{"compound": "antiparallel bilayer SnS₂ sliding from AbC AcB to AbC BaC stacking", "system": "εxx = εyy = -4%, atomic planes listed from the bottom, A/B/C for anions and a/b/c for cations", "method": "LDA", "remark": "not checked against measurements", "monolayer 2D elastic constant C11 [N/m]": 103.8, "monolayer 2D elastic constant C12 [N/m]": 31.2}
{"compound": "hydroxylated wurtzite ZnO(0001), with 5.6 bridging OH per nm²", "system": "etch step *Zn + *OH + HF(g) → *Zn-F + H2O(g) (HF turning OH into H2O), surface unit cell of 1.08 nm²", "method": "RPBE//r²SCAN+rVV10", "remark": "not checked against measurements; a higher saddle may lie on the way; the polar slab has an unscreened field; the saddle covers only a later part of the step", "activation barrier relative to the initial state [eV]": 0.25, "ETS relative to the separated reactants [eV]": -0.82, "overall barrier including desorption (largest rise from any state to a later one) [eV]": 0.62}